Simulation summary

Formula	Symmetry	System	Functional	Remark	Substitution energy [eV]
Bi3SeS3	P21/m	Sb substituting for Se, 1 in 4	OFR2	doubtful	0.58
tetragonal Rb2Cs2OBr2	I4/mmm, #139	Cl replacing O (ClO), sublattice concentration 1/5	r²SCAN	-	-0.04
cubic Al16Pt7Ti6	Fm-3m, #225	Ga replacing Al (GaAl) (13-fold site), sublattice concentration 1/16	rVV10	doubtful: it includes the strain energy of another functional's geometry	0.64
wurtzite-derived Zn2PN3	-	Ge replacing P (GeP), sublattice concentration 1/6	r2SCAN+D3(BJ)-ATM	-	3.22
trigonal Sn6Au2NiPd6	P3m1, #156	Ga replacing Sn (GaSn) (site 4 of 6), sublattice concentration 1/18	GGA-PBEsol	doubtful	-0.30
tetragonal AuRhHf4	P4/mmm, #123	Ti replacing Hf (TiHf) (13-fold site), sublattice concentration 1/16	PET-OMat-S (machine-learned potential)	-	0.23
tetragonal ZrMg2O4	I4_1/amd, #141	Ga replacing Mg (GaMg), sublattice concentration 1/8	vdW-DF3-opt1	doubtful: it includes the strain energy of another functional's geometry	4.49
orthorhombic GaBiO3	Pmc2_1, #26	Mg replacing Bi (MgBi), sublattice concentration 1/6	DFT-LDA	doubtful: it includes the strain energy of another functional's geometry	-0.92
monoclinic AlCu2TeSe2	Cm, #8	Cl replacing Te (ClTe), sublattice concentration 1/6	HSE	doubtful: it includes the strain energy of another functional's geometry	-1.47
tetragonal AlAgTe2	I-42d, #122	Ga replacing Ag (GaAg), sublattice concentration 1/8	r²SCAN	-	1.19
beta-As2Te3	R-3m, #166	Be replacing Te (BeTe) (6-fold site), sublattice concentration 1/21	HSE06+D3(BJ)	doubtful: it includes the strain energy of another functional's geometry	2.57
rock-salt InAs	-	Cd replacing In (CdIn), sublattice concentration 1/16	HSE	doubtful: this method may have relaxed the cell to another structure than the given one	0.31